DFT results

| crystal | space group | case | theory | remark | result |
|---|---|---|---|---|---|
| monoclinic palladium tin selenide PdSnSe₄ | C2/m, #12 | - | HSE06 + SOC | - | Seebeck coefficient along the maximum-conductivity direction at zero doping and T = 300 K 228 uV/K; Seebeck coefficient along the maximum-conductivity direction at zero doping and T = 600 K 139 uV/K; Seebeck coefficient along the maximum-conductivity direction at zero doping and T = 900 K 112 uV/K; intrinsic Seebeck coefficient along the second most conductive axis at 300 K -302 uV/K; intrinsic Seebeck coefficient along the second most conductive axis at 600 K -190 uV/K; intrinsic Seebeck coefficient along the second most conductive axis at 900 K -124 uV/K |
| scheelite-type zirconium germanate | - | - | r2SCAN | - | specific heat capacity at constant volume c_V (T = 298 K) 0.468 J/(g K) |
| monoclinic magnesium tungsten oxide Mg₃WO₆ | P2₁/c, #14 | p-type carriers | HSE06 + SOC | - | maximum S²σ/τ at 300 K 14 ×10¹⁰ W/(m K² s); maximum S²σ/τ at 600 K 26 ×10¹⁰ W/(m K² s); maximum S²σ/τ at 900 K 30 ×10¹⁰ W/(m K² s) |
| Sr2VN3 | C2/c | - | r2SCAN + SOC | - | equilibrium electron-hole pair density of the undoped crystal at 900 K 2.6e+15 cm^-3 |
| orthorhombic magnesium palladium oxide Mg₂PdO₄ | Imma, #74 | p-type carriers | HSE06 + SOC | - | Seebeck coefficient at 300 K and a carrier concentration of 1e+18 cm⁻³ 649 uV/K; Seebeck coefficient at 300 K and a carrier concentration of 1e+19 cm⁻³ 452 uV/K; Seebeck coefficient at 300 K and a carrier concentration of 1e+20 cm⁻³ 260 uV/K; Seebeck coefficient at 300 K and a carrier concentration of 1e+21 cm⁻³ 107 uV/K |
| tetragonal potassium tetrafluoroaluminate | P4/mmm, #123 | p-type carriers | r2SCAN + SOC | The holes are so heavy that they may hop rather than move in bands, which the calculation assumes | Seebeck coefficient at 600 K and a carrier concentration of 1e+18 cm⁻³ 887 uV/K; Seebeck coefficient at 600 K and a carrier concentration of 1e+19 cm⁻³ 689 uV/K; Seebeck coefficient at 600 K and a carrier concentration of 1e+20 cm⁻³ 490 uV/K; Seebeck coefficient at 600 K and a carrier concentration of 1e+21 cm⁻³ 293 uV/K |
| hexagonal indium monosulfide | P6₃/mmc, #194 | - | HSE06 + SOC | - | intrinsic conductivity normalised by the relaxation time τ at 900 K 0.00012 ×10¹⁸ per Ω m s |
| monoclinic barium calcium gallium phosphide Ba₂CaGa₂P₄ | C2/m, #12 | p-type carriers | HSE06 + SOC | - | Seebeck coefficient at 600 K and a carrier concentration of 1e+18 cm⁻³ 688 uV/K; Seebeck coefficient at 600 K and a carrier concentration of 1e+19 cm⁻³ 493 uV/K; Seebeck coefficient at 600 K and a carrier concentration of 1e+20 cm⁻³ 295 uV/K; Seebeck coefficient at 600 K and a carrier concentration of 1e+21 cm⁻³ 105 uV/K |
| NaTbGeO4 | Pnma | - | r2SCAN | - | √⟨u_a²⟩ of Na at 298 K 0.119 Å; rms vibrational amplitude of Na in the b direction at 298 K 0.108 Å; u_rms of Na along c at 298 K 0.102 Å; √⟨u_a²⟩ of Tb at 298 K 0.067 Å; rms vibrational amplitude of Tb in the b direction at 298 K 0.070 Å; u_rms of Tb along c at 298 K 0.073 Å |
| trigonal CoInTeO₆ | P312, #149 | - | HSE06 | - | electronic part of the relative permittivity (ε_el) 4.39; index of refraction (n) 2.10; birefringence δ 0.213; sub-bandgap reflectance 0.125; electronic polarisability 12.6 Å³ per formula unit |
| monoclinic CuV(PO₄)₂ | P2₁/m, #11 | - | r2SCAN | - | √⟨u_a²⟩ of Cu at 298 K 0.114 Å; rms vibrational amplitude of Cu in the b direction at 298 K 0.077 Å; u_rms of Cu along c at 298 K 0.092 Å; √⟨u_a²⟩ of V at 298 K 0.075 Å; rms vibrational amplitude of V in the b direction at 298 K 0.063 Å; u_rms of V along c at 298 K 0.072 Å |
| Ta2O5 | Pmma | holes | r2SCAN + SOC | - | maximum S²σ/τ at 300 K 7.0 ×10¹⁰ W/(m K² s); maximum S²σ/τ at 600 K 19 ×10¹⁰ W/(m K² s); maximum S²σ/τ at 900 K 32 ×10¹⁰ W/(m K² s) |
| triclinic lithium gallium molybdenum oxide LiGaMo₂O₈ | P-1, #2 | p-type carriers | r2SCAN + SOC | The holes are so heavy that they may hop rather than move in bands, which the calculation assumes | Seebeck coefficient at 900 K and a carrier concentration of 1e+18 cm⁻³ 886 uV/K; Seebeck coefficient at 900 K and a carrier concentration of 1e+19 cm⁻³ 688 uV/K; Seebeck coefficient at 900 K and a carrier concentration of 1e+20 cm⁻³ 490 uV/K; Seebeck coefficient at 900 K and a carrier concentration of 1e+21 cm⁻³ 293 uV/K |
| monoclinic Eu(OH)I | C2/m, #12 | - | r2SCAN | - | √⟨u_a²⟩ of Eu at 298 K 0.151 Å; rms vibrational amplitude of Eu in the b direction at 298 K 0.120 Å; u_rms of Eu along c at 298 K 0.138 Å; √⟨u_a²⟩ of O at 298 K 0.136 Å; rms vibrational amplitude of O in the b direction at 298 K 0.123 Å; u_rms of O along c at 298 K 0.156 Å |
| tetragonal platinum zinc phosphide Pt₅ZnP | P4/mmm, #123 | - | r2SCAN | without LO-TO splitting | highest phonon wavenumber at q = 0 (without LO–TO splitting) 336 cm⁻¹ |
| monoclinic AgAsSe₃F₆ | C2/m, #12 | p-type carriers | HSE06 + SOC | - | maximum S²σ/τ at 300 K 5.7 ×10¹⁰ W/(m K² s); maximum S²σ/τ at 600 K 9.0 ×10¹⁰ W/(m K² s); maximum S²σ/τ at 900 K 14 ×10¹⁰ W/(m K² s) |
| tetragonal intermetallic ScAg₂ | I4/mmm, #139 | - | r2SCAN | - | % change in a per 1% change in cell volume 0.36; Δc/c (%) per 1% ΔV/V 0.28 |
| triclinic C₁₂H₁₀Br₄Hg₂N₄ | P-1, #2 | - | r2SCAN + SOC | The holes are so heavy that they may hop rather than move in bands, which the calculation assumes | intrinsic conductivity normalised by the relaxation time τ at 900 K 4.9e-05 ×10¹⁸ per Ω m s |
| tetragonal BeZnSi₂P₄ | I-4, #82 | at 600 K | r2SCAN | - | ω at 50% κ_ph accumulation 66 cm⁻¹; ω at 90% κ_ph accumulation 172 cm⁻¹ |
| monoclinic Sr₂GaGeP | P2₁/m, #11 | free carriers (electrons) | HSE06 + SOC | - | maximum S²σ/τ at 300 K 16 ×10¹⁰ W/(m K² s); maximum S²σ/τ at 600 K 33 ×10¹⁰ W/(m K² s); maximum S²σ/τ at 900 K 46 ×10¹⁰ W/(m K² s) |
| cubic europium iron hydride Eu₂FeH₆ | Fm-3m, #225 | at 300 K | r2SCAN | - | cubic-to-harmonic force ratio in percent at classical thermal displacements 20; percentage share of four-phonon interactions in the scattering of heat-conducting phonons 7; percent of lattice heat conduction due to interband phonon tunneling 1 |
| Ba4SrF10 | I4/m | holes | HSE06 + SOC | The holes are so heavy that they may hop rather than move in bands, which the calculation assumes | Seebeck coefficient at 300 K and a carrier concentration of 1e+18 cm⁻³ 837 uV/K; Seebeck coefficient at 300 K and a carrier concentration of 1e+19 cm⁻³ 638 uV/K; Seebeck coefficient at 300 K and a carrier concentration of 1e+20 cm⁻³ 440 uV/K; Seebeck coefficient at 300 K and a carrier concentration of 1e+21 cm⁻³ 241 uV/K |
| tetragonal GdZnAsO | P4/nmm, #129 | - | r2SCAN and HSE06 | - | electronic part of the relative permittivity (ε_el) 8.59; ε_ionic 16.0; index of refraction (n) 2.93; birefringence δ 0.412; sub-bandgap reflectance 0.241; electronic polarisability 12.0 Å³ per formula unit |
| orthorhombic zinc hydroxyfluoride | Pnma, #62 | p-type carriers | r2SCAN + SOC | - | maximum S²σ/τ at 300 K 15 ×10¹⁰ W/(m K² s); maximum S²σ/τ at 600 K 30 ×10¹⁰ W/(m K² s); maximum S²σ/τ at 900 K 40 ×10¹⁰ W/(m K² s) |
| trigonal strontium magnesium phosphide SrMg₂P₂ | P-3m1, #164 | free carriers (electrons) | HSE06 + SOC | - | Seebeck coefficient at 900 K and a carrier concentration of 1e+18 cm⁻³ -664 uV/K; Seebeck coefficient at 900 K and a carrier concentration of 1e+19 cm⁻³ -466 uV/K; Seebeck coefficient at 900 K and a carrier concentration of 1e+20 cm⁻³ -271 uV/K; Seebeck coefficient at 900 K and a carrier concentration of 1e+21 cm⁻³ -99 uV/K |
| Co2HfAl | Fm-3m | - | r2SCAN | - | ω_max 346 cm⁻¹; phonon band centre 213 cm⁻¹; θ_D (from mean phonon frequency) 408 K; largest phonon band gap 61 cm⁻¹; ZPE 39.6 meV/atom; specific heat capacity at constant volume c_V (T = 298 K) 0.281 J/(g K) |
| cubic GeV₄Se₄S₄ | F-43m, #216 | - | r2SCAN | - | rms vibrational amplitude of germanium along a single axis at T = 0 K 0.039 Å; rms vibrational amplitude of vanadium along a single axis at T = 0 K 0.044 Å; rms vibrational amplitude of selenium along a single axis at T = 0 K 0.040 Å; rms vibrational amplitude of sulfur along a single axis at T = 0 K 0.050 Å |
| triclinic Tl₂Te₃O₇ | P-1, #2 | at 300 K | r2SCAN | - | median heat-carrier speed in the least thermally conductive direction 0.77 km s⁻¹; median relaxation time τ of the heat carriers in the most thermally resistive direction 4.4 ps |
| rhombohedral magnesium indium gallium oxide Mg₃InGaO₆ | R3m, #160 | at 300 K | r2SCAN | - | intragranular κ_lat along the a axis (grain size 100 nm) 17 W/m-K; grain-interior phonon thermal conductivity parallel to b at 100 nm grain size 17 W/m-K; c-axis lattice thermal conductivity of a single 100 nm grain 3.6 W/m-K |
| pyrochlore calcium pyroantimonate | - | at 300 K | r2SCAN | - | median MFP of heat-carrying phonons 68 nm; median group velocity v_g of the heat carriers 3.9 km s⁻¹; τ_median of heat-conducting phonons 13 ps |
| monoclinic nickel manganese oxide NiMn₄O₈ | C2/m, #12 | at 600 K | r2SCAN+U | - | a-axis phonon thermal conductivity κ_ph 3.0 W/m-K; κ_L,b 12 W/m-K; c-axis phonon thermal conductivity k_ph 4.2 W/m-K |
| monoclinic Cs₂NaAsO₄ | P2₁/m, #11 | p-type carriers | HSE06 + SOC | The holes are so heavy that they may hop rather than move in bands, which the calculation assumes | Seebeck coefficient at 300 K and a carrier concentration of 1e+18 cm⁻³ 762 uV/K; Seebeck coefficient at 300 K and a carrier concentration of 1e+19 cm⁻³ 563 uV/K; Seebeck coefficient at 300 K and a carrier concentration of 1e+20 cm⁻³ 366 uV/K; Seebeck coefficient at 300 K and a carrier concentration of 1e+21 cm⁻³ 180 uV/K |